DFT results

Calculations on PtFe$_{2}$ (space group C2/m) with r²SCAN yield a theoretical density of 12.69 g/cm^3, a decomposition energy (negative if stable) of 38 meV/atom, a cohesive energy E$_{c}$ of 5.21 eV/atom and a Fermi-level density of states of 0.52 per eV per atom. With r²SCAN, we obtain for c-BN a theoretical density of 3.50 g/cm^3, a decomposition energy (negative if stable) of 59 meV/atom and a cohesive energy E$_{c}$ of 6.81 eV/atom. In experiments on it, the density is 3480 kg/m³, or 3.48 g/cm³ (cubic (β)) and the cohesive energy is 6.5 eV per atom (cubic, corrected for zero-point energy). Calculations on Zn$_{4}$Ag$_{3}$ (space group P6$_{3}$/m) with r²SCAN yield a bulk modulus K of 104 GPa. With r²SCAN, we obtain for TaIrSr$_{2}$O$_{6}$ (10$\bar{1}$) (space group P2$_{1}$/c) a VBM depth below vacuum of 3.6 eV. With r2SCAN+rVV10, we obtain for HfNiF$_{7}$ (space group P2$_{1}$) a theoretical density of 5.72 g/cm^3, a decomposition energy (negative if stable) of 62 meV/atom and a cohesive energy E$_{c}$ of 5.09 eV/atom. Calculations on Y2PdN (space group Cmcm) with LDA yield a shear modulus of 49 GPa and a Young's modulus (Y) of 128 GPa. Calculations on UTaN3 (space group Pnma) (elements: metals) with r²SCAN yield a minimum site-exchange energy of two unlike atoms of 2.35 eV. With r2SCAN+rVV10, we obtain for SrCuInS3 (space group Cmcm) a shear modulus of 24 GPa and a Young's modulus (Y) of 63 GPa. Calculations on GaSrLiN$_{2}$ (space group P2$_{1}$/c) with r²SCAN yield a ΔH$_{f}$ of -0.7 eV/atom. Calculations on RuBiSe (100) (space group P2$_{1}$/c) with r²SCAN yield a surface formation energy of 0.9 J/m². With r²SCAN, we obtain for VZr$_{2}$YO$_{8}$ (100) (space group I$\bar{4}$2m) a surface formation energy of 1.4 J/m². Calculations on Ni$_{30}$BaN$_{6}$ (space group Cmmm) with r²SCAN yield a theoretical density of 7.19 g/cm^3, a decomposition energy (negative if stable) of 102 meV/atom, a cohesive energy E$_{c}$ of 4.56 eV/atom and a Fermi-level density of states of 0.79 per eV per atom. Calculations on VSn$_{2}$La$_{12}$LiO$_{24}$ (space group R3) with r²SCAN yield a magnetization M of 0.0 Bohr magnetons per atom. Calculations on Sc$_{4}$AsSe$_{4}$ (space group I4/m) with r²SCAN yield a ΔH$_{f}$ of -1.8 eV/atom. Calculations on ScCsSe$_{2}$ (space group P6$_{3}$/mmc) with HSE06 yield an average volume per atom of 29 Å³/atom. Calculations on SnTh$_{2}$O$_{5}$ (space group P4/nmm) with HSE06 yield a calculated direct band gap of 2.49 eV. With r²SCAN, we obtain for CrTa$_{48}$Si$_{15}$ (space group P1) a theoretical density of 14.15 g/cm^3, a decomposition energy (negative if stable) of 21 meV/atom, a cohesive energy E$_{c}$ of 7.55 eV/atom and a Fermi-level density of states of 0.59 per eV per atom. Calculations on AuCo$_{7}$As$_{16}$O$_{48}$ (space group C2/m) with r2SCAN+U yield a calculated VBM–CBM gap of 0.9 eV. With r²SCAN, we obtain for Hf3Zr3Mo4N6S8Br4F2 (space group R3) a theoretical density of 5.44 g/cm^3, a decomposition energy (negative if stable) of 17 meV/atom and a cohesive energy E$_{c}$ of 5.64 eV/atom. With r²SCAN, we obtain for the (0001) surface of B3C17 (space group R-3) a surface formation energy of 3.0 J/m². With r²SCAN, we obtain for Al$_{2}$Ga$_{4}$Cu$_{6}$Hf (010) (space group Immm) an adsorption energy of the undissociated NH$_{3}$ molecule with the r²SCAN meta-GGA of -1.34 eV. Calculations on AlBiBa$_{2}$O$_{6}$ (space group Fm$\bar{3}$m) with r2SCAN+rVV10 yield a theoretical density of 7.58 g/cm^3, a decomposition energy (negative if stable) of 1 meV/atom and a cohesive energy E$_{c}$ of 5.32 eV/atom. Calculations on Na5InO4 (space group Pmmn) with HSE06 yield a magnetization M of 0.0 Bohr magnetons per atom. Calculations on Ge2TeS3 (space group I-4) with r²SCAN yield a theoretical density of 3.76 g/cm^3, a decomposition energy (negative if stable) of 35 meV/atom and a cohesive energy E$_{c}$ of 3.43 eV/atom. With r2SCAN+rVV10, we obtain for PrCuS2 (space group P21/c) a bulk modulus K of 82 GPa. Calculations on CoCu6Ga8 (space group Pm-3m) with r²SCAN yield an average volume per atom of 14 Å³/atom. With HSE06+D3, we obtain for AlCdSbTe (space group R3m) a calculated VBM–CBM gap of 2.0 eV. Calculations on MoO$_{3}$ (21$\bar{3}$0) (space group P6$_{3}$cm) with r²SCAN yield a surface formation energy of 0.6 J/m². With r²SCAN, we obtain for Cu$_{2}$Ge$_{3}$Te$_{2}$I$_{4}$ (space group P$\bar{3}$m1) a ΔH$_{f}$ of -0.1 eV/atom. Calculations on Y$_{2}$O$_{2}$S (space group Immm) with r²SCAN yield a shear modulus of 36 GPa and a Young's modulus (Y) of 97 GPa. With r²SCAN, we obtain for AuCa$_{3}$Si$_{4}$ (space group P$\bar{6}$) a shear modulus of 35 GPa and a Young's modulus (Y) of 87 GPa. With r²SCAN, we obtain for B-site ordered inverse spinel Fe$_{2}$NiO$_{4}$ (space group P4$_{1}$22) (elements: metals) a minimum site-exchange energy of two unlike atoms of 0.13 eV.